Calculated properties

V_O defect in amorphous In-Ga oxide, In/Ga = 2/1, structure 7, 180 atoms per cell by HSE06 (relaxed in HSE06) + transition-state theory with r2SCAN prefactors (remark: a learned potential made the glass; not checked against measurements; corrected for the glass's own relaxation) -> E_a from an Arrhenius fit of the defect diffusivity over 100–400 °C, charge state +2 1.28 eV, lg(D_0 / cm² s⁻¹), charge state +2, Arrhenius fit over 100–400 °C -1.4
interstitial H in amorphous In-Ga oxide (In:Ga = 3:1), 180-atom sample no. 2 by HSE06 (relaxed in HSE06) + transition-state theory with r2SCAN prefactors (remark: a learned potential made the glass; the activation energy is too high, to judge by measurements) -> E_a from an Arrhenius fit of the defect diffusivity over 100–400 °C, charge state +1 1.15 eV, lg(D_0 / cm² s⁻¹), charge state +1, Arrhenius fit over 100–400 °C -1.8
V_O defect in amorphous In-Zn oxide, In/Zn = 1/3, structure 7, 153 atoms per cell by DD-PBE0 + transition-state theory with r2SCAN prefactors (remark: a learned potential made the glass; not checked against measurements; corrected for the glass's own relaxation) -> E_a from an Arrhenius fit of the defect diffusivity over 100–400 °C, charge state +2 1.23 eV, lg(D_0 / cm² s⁻¹), charge state +2, Arrhenius fit over 100–400 °C -1.9
V_O defect in amorphous Ga-Zn oxide, Ga/Zn = 5/1, structure 3, 174 atoms per cell by HISS + transition-state theory with r2SCAN prefactors (remark: a learned potential made the glass; not checked against measurements; the highest saddle's energy is only estimated; corrected for the glass's own relaxation) -> E_a from an Arrhenius fit of the defect diffusivity over 100–400 °C, charge state +2 1.65 eV, lg(D_0 / cm² s⁻¹), charge state +2, Arrhenius fit over 100–400 °C -0.5
V_O defect in amorphous In-Ga-Zn oxide, In/Ga/Zn = 5/1/3, structure 3, 168 atoms per cell by DD-PBE0 + transition-state theory with r2SCAN prefactors (remark: a learned potential made the glass; not checked against measurements) -> E_a from an Arrhenius fit of the defect diffusivity over 100–400 °C, charge state +2 1.62 eV, lg(D_0 / cm² s⁻¹), charge state +2, Arrhenius fit over 100–400 °C -0.3
H_i in a-In-Ga-Zn-O (In:Ga:Zn = 3:1:1), structure 7, 168 atoms per cell by r2SCAN + transition-state theory (remark: a learned potential made the glass; the activation energy is too high, to judge by measurements) -> E_a from an Arrhenius fit of the defect diffusivity over 100–400 °C, charge state +1 1.21 eV, lg(D_0 / cm² s⁻¹), charge state +1, Arrhenius fit over 100–400 °C -1.3
interstitial H in amorphous InGaZnO₄ (cooling rate of 3 × 10¹² K/s), structure 4, 168 atoms per cell by HSE06 + transition-state theory with r2SCAN prefactors (remark: a learned potential made the glass; the activation energy is too high, to judge by measurements) -> E_a from an Arrhenius fit of the defect diffusivity over 100–400 °C, charge state +1 1.22 eV, lg(D_0 / cm² s⁻¹), charge state +1, Arrhenius fit over 100–400 °C -1.3
H_i in a-In-Ga-Zn-O (In:Ga:Zn = 5:1:6), structure 6, 162 atoms per cell by HISS + transition-state theory with r2SCAN prefactors (remark: a learned potential made the glass; the activation energy is too high, to judge by measurements) -> E_a from an Arrhenius fit of the defect diffusivity over 100–400 °C, charge state +1 1.17 eV, lg(D_0 / cm² s⁻¹), charge state +1, Arrhenius fit over 100–400 °C -0.9
V_O defect in amorphous In-Ga oxide, In/Ga = 1/2, structure 3, 180 atoms per cell by r2SCAN + transition-state theory (remark: a learned potential made the glass; not checked against measurements) -> E_a from an Arrhenius fit of the defect diffusivity over 100–400 °C, charge state +2 1.03 eV, lg(D_0 / cm² s⁻¹), charge state +2, Arrhenius fit over 100–400 °C -0.8
interstitial H in amorphous Ga2O3, 180-atom sample no. 3 by HSE06 + transition-state theory with r2SCAN prefactors (remark: a learned potential made the glass; the activation energy is too high, to judge by measurements) -> E_a from an Arrhenius fit of the defect diffusivity over 100–400 °C, charge state +1 1.25 eV, lg(D_0 / cm² s⁻¹), charge state +1, Arrhenius fit over 100–400 °C -1.3
amorphous In₂O₃ with an O vacancy, structure 1, 180 atoms per cell by HSE06 + transition-state theory with r2SCAN prefactors (remark: a learned potential made the glass; not checked against measurements; corrected for the glass's own relaxation; a lower path may be missing) -> E_a from an Arrhenius fit of the defect diffusivity over 100–400 °C, charge state +2 0.85 eV, lg(D_0 / cm² s⁻¹), charge state +2, Arrhenius fit over 100–400 °C -1.6
H_i in a-In-Ga-Zn-O (In:Ga:Zn = 2:2:1), structure 1, 168 atoms per cell by DD-PBE0 + transition-state theory with r2SCAN prefactors (remark: a learned potential made the glass; the activation energy is too high, to judge by measurements) -> E_a from an Arrhenius fit of the defect diffusivity over 100–400 °C, charge state +1 1.29 eV, lg(D_0 / cm² s⁻¹), charge state +1, Arrhenius fit over 100–400 °C -0.8
H at an interstitial site in amorphous Ga-Zn oxide (Ga:Zn = 1:1 at. ratio), structure 8, 162 atoms per cell by DD-PBE0 + transition-state theory with r2SCAN prefactors (remark: a learned potential made the glass; the activation energy is too high, to judge by measurements) -> E_a from an Arrhenius fit of the defect diffusivity over 100–400 °C, charge state +1 1.14 eV, lg(D_0 / cm² s⁻¹), charge state +1, Arrhenius fit over 100–400 °C -1.3
V_O defect in amorphous In-Ga-Zn oxide, In/Ga/Zn = 1/1/2, structure 4, 162 atoms per cell by DD-PBE0 + transition-state theory with r2SCAN prefactors (remark: a learned potential made the glass; not checked against measurements; corrected for the glass's own relaxation) -> E_a from an Arrhenius fit of the defect diffusivity over 100–400 °C, charge state +2 0.98 eV, lg(D_0 / cm² s⁻¹), charge state +2, Arrhenius fit over 100–400 °C -2.6
H_i in a-In-Ga-Zn-O (In:Ga:Zn = 10:1:1), structure 5, 177 atoms per cell by HISS + transition-state theory with r2SCAN prefactors (remark: a learned potential made the glass; the activation energy is too high, to judge by measurements) -> E_a from an Arrhenius fit of the defect diffusivity over 100–400 °C, charge state +1 1.63 eV, lg(D_0 / cm² s⁻¹), charge state +1, Arrhenius fit over 100–400 °C -0.7
H_i in a-In-Ga-Zn-O (In:Ga:Zn = 3:1:2), structure 5, 168 atoms per cell by HSE06 + transition-state theory with r2SCAN prefactors (remark: a learned potential made the glass; the activation energy is too high, to judge by measurements; the highest saddle's energy is only estimated) -> E_a from an Arrhenius fit of the defect diffusivity over 100–400 °C, charge state +1 1.15 eV, lg(D_0 / cm² s⁻¹), charge state +1, Arrhenius fit over 100–400 °C -1.4
V_O defect in amorphous In-Ga-Zn oxide, In/Ga/Zn = 2/1/3, structure 6, 162 atoms per cell by DD-PBE0 + transition-state theory with r2SCAN prefactors (remark: a learned potential made the glass; not checked against measurements) -> E_a from an Arrhenius fit of the defect diffusivity over 100–400 °C, charge state +2 1.30 eV, lg(D_0 / cm² s⁻¹), charge state +2, Arrhenius fit over 100–400 °C -1.5
interstitial H in amorphous Ga-Zn oxide (Ga:Zn = 2:1), mean over samples by HISS + transition-state theory with r2SCAN prefactors (remark: a learned potential made the glass; the activation energy is too high, to judge by measurements) -> E_a from an Arrhenius fit of the defect diffusivity over 100–400 °C, charge state +1 1.37 eV
interstitial H in amorphous In-Zn oxide (In:Zn = 5:1), 174-atom sample no. 7 by DD-PBE0 + transition-state theory with r2SCAN prefactors (remark: a learned potential made the glass; the activation energy is too high, to judge by measurements) -> E_a from an Arrhenius fit of the defect diffusivity over 100–400 °C, charge state +1 1.07 eV, lg(D_0 / cm² s⁻¹), charge state +1, Arrhenius fit over 100–400 °C -2.4
an O vacancy in amorphous In-Ga-Zn oxide (In:Ga:Zn = 2:3:1), 174-atom sample no. 5 by HISS + transition-state theory with r2SCAN prefactors (remark: a learned potential made the glass; not checked against measurements) -> E_a from an Arrhenius fit of the defect diffusivity over 100–400 °C, charge state +2 1.69 eV, lg(D_0 / cm² s⁻¹), charge state +2, Arrhenius fit over 100–400 °C -1.2
H at an interstitial site in amorphous In-Zn oxide (In:Zn = 1:2 at. ratio), structure 1, 156 atoms per cell by r2SCAN + transition-state theory (remark: a learned potential made the glass; the activation energy is too high, to judge by measurements) -> E_a from an Arrhenius fit of the defect diffusivity over 100–400 °C, charge state +1 1.14 eV, lg(D_0 / cm² s⁻¹), charge state +1, Arrhenius fit over 100–400 °C -1.2
H_i in a-In-Ga-Zn-O (In:Ga:Zn = 1:4:1), structure 3, 174 atoms per cell by r2SCAN + transition-state theory (remark: a learned potential made the glass; the activation energy is too high, to judge by measurements) -> E_a from an Arrhenius fit of the defect diffusivity over 100–400 °C, charge state +1 1.33 eV, lg(D_0 / cm² s⁻¹), charge state +1, Arrhenius fit over 100–400 °C -1.7
interstitial H in amorphous In-Ga-Zn oxide (In:Ga:Zn = 1:3:2), 168-atom sample no. 6 by HSE06 (relaxed in HSE06) + transition-state theory with r2SCAN prefactors (remark: a learned potential made the glass; the activation energy is too high, to judge by measurements) -> E_a from an Arrhenius fit of the defect diffusivity over 100–400 °C, charge state +1 1.14 eV, lg(D_0 / cm² s⁻¹), charge state +1, Arrhenius fit over 100–400 °C -0.6
V_O defect in amorphous In-Ga-Zn oxide, In/Ga/Zn = 4/2/3, structure 6, 168 atoms per cell by HISS + transition-state theory with r2SCAN prefactors (remark: a learned potential made the glass; not checked against measurements; corrected for the glass's own relaxation) -> E_a from an Arrhenius fit of the defect diffusivity over 100–400 °C, charge state +2 1.24 eV, lg(D_0 / cm² s⁻¹), charge state +2, Arrhenius fit over 100–400 °C -0.6
V_O defect in amorphous Ga-Zn oxide, Ga/Zn = 1/5, structure 7, 150 atoms per cell by HSE06 + transition-state theory with r2SCAN prefactors (remark: a learned potential made the glass; not checked against measurements; corrected for the glass's own relaxation) -> E_a from an Arrhenius fit of the defect diffusivity over 100–400 °C, charge state +2 1.45 eV, lg(D_0 / cm² s⁻¹), charge state +2, Arrhenius fit over 100–400 °C -1.6
interstitial H in amorphous Ga-Zn oxide (Ga:Zn = 1:2), 156-atom sample no. 2 by HSE06 + transition-state theory with r2SCAN prefactors (remark: a learned potential made the glass; the activation energy is too high, to judge by measurements) -> E_a from an Arrhenius fit of the defect diffusivity over 100–400 °C, charge state +1 1.47 eV, lg(D_0 / cm² s⁻¹), charge state +1, Arrhenius fit over 100–400 °C -2.2
V_O defect in amorphous In-Ga-Zn oxide, In/Ga/Zn = 1/2/1, mean of the samples by HSE06 (relaxed in HSE06) + transition-state theory with r2SCAN prefactors (remark: a learned potential made the glass; not checked against measurements) -> E_a from an Arrhenius fit of the defect diffusivity over 100–400 °C, charge state +2 1.52 eV
an O vacancy in amorphous In-Ga-Zn oxide (In:Ga:Zn = 4:1:1), 174-atom sample no. 2 by HISS + transition-state theory with r2SCAN prefactors (remark: a learned potential made the glass; not checked against measurements; corrected for the glass's own relaxation) -> E_a from an Arrhenius fit of the defect diffusivity over 100–400 °C, charge state +2 1.60 eV, lg(D_0 / cm² s⁻¹), charge state +2, Arrhenius fit over 100–400 °C -1.2
H at an interstitial site in amorphous In-Ga oxide (In:Ga = 1:1 at. ratio), mean of the samples by HSE06 + transition-state theory with r2SCAN prefactors (remark: a learned potential made the glass; the activation energy is too high, to judge by measurements) -> E_a from an Arrhenius fit of the defect diffusivity over 100–400 °C, charge state +1 1.43 eV
V_O defect in amorphous In-Ga-Zn oxide, In/Ga/Zn = 2/1/2, structure 1, 161 atoms per cell by HSE06 + transition-state theory with r2SCAN prefactors (remark: a learned potential made the glass; not checked against measurements; corrected for the glass's own relaxation) -> E_a from an Arrhenius fit of the defect diffusivity over 100–400 °C, charge state +2 1.20 eV, lg(D_0 / cm² s⁻¹), charge state +2, Arrhenius fit over 100–400 °C -2.4
H at an interstitial site in amorphous In-Zn oxide (In:Zn = 2:1 at. ratio), mean of the samples by HSE06 + transition-state theory with r2SCAN prefactors (remark: a learned potential made the glass; the activation energy is too high, to judge by measurements) -> E_a from an Arrhenius fit of the defect diffusivity over 100–400 °C, charge state +1 1.30 eV
an O vacancy in amorphous In-Ga-Zn oxide (In:Ga:Zn = 1:3:6), 154-atom sample no. 2 by r2SCAN + transition-state theory (remark: a learned potential made the glass; not checked against measurements; corrected for the glass's own relaxation) -> E_a from an Arrhenius fit of the defect diffusivity over 100–400 °C, charge state +2 1.69 eV, lg(D_0 / cm² s⁻¹), charge state +2, Arrhenius fit over 100–400 °C -0.9